La2RhGe (space group Amm2, #38) by rMS-RPBEl → volume per atom 25.3 A^3/atom